At the DFT-PBEsol level, monoclinic Ta2O5 (tantalum pentoxide) (#12) ((010)-plane biaxial strain: -2.25%) shows a hole mass (harmonic mean over directions) of 1.245 m_e, an energy relative to the unstrained cell of 8.673 meV/atom and a mean in-plane stress, positive in tension of -3.280 GPa.

According to PBEsol+D3, rhombohedral BSe (boron monoselenide) (#166) has a hole mass (harmonic mean over directions) of 0.602 m_e.

At the DFT-r2SCAN level, rhombohedral indium aluminum phosphide (In2Al3P5) (#160) shows a hole mass (harmonic mean over directions) of 0.342 m_e.

According to r2SCAN+D3(BJ), monoclinic C6H10Se6 (#5) (pressure: 6 GPa) has a hole mass (harmonic mean over directions) of 2.290 m_e.

At the DFT-r2SCAN level, monoclinic Ag1 Ga1 O8 Se2 (#12) (+3.6% uniaxial deformation along [001]) (remark: doubtful: two programs disagree under PBEsol) shows a hole mass (harmonic mean over directions) of 4.303 m_e.

At the MGGAC level, monoclinic Al2 S2 Se3 (#8) (+1% uniaxial deformation along [010]) (remark: doubtful) shows a hole mass (harmonic mean over directions) of 1.413 m_e.

At the LAK level, monoclinic Al1 As7 Ga6 In1 Sb1 (#8) (-1.5% uniaxial deformation along [001]) shows a hole mass (harmonic mean over directions) of 0.195 m_e.

At the DFT-r2SCAN level, calcium ferrite-type CaAl2O4 (Pnma) shows a hole mass (harmonic mean over directions) of 1.369 m_e.

At the DFT-r2SCAN level, cubic tin mercury sulfide (SnHg3S4) (#215) ((001)-plane biaxial strain: -1%) (remark: doubtful) shows a hole mass (harmonic mean over directions) of 0.945 m_e.

At the DFT-r2SCAN level, Sc3FeO6 (Cmc21) (remark: not the ground state; doubtful: two programs disagree under PBEsol) shows a hole mass (harmonic mean over directions) of 1.872 m_e.

At the DFT-PBEsol level, orthorhombic copper zinc zirconium sulfide (Cu2ZnZrS4) (#31) shows a hole mass (harmonic mean over directions) of 1.008 m_e.

According to DFT-PBEsol, cubic tin dioxide (#205) (+2.25% shear, axes [110] and [001]) (remark: doubtful) has a hole mass (harmonic mean over directions) of 2.305 m_e.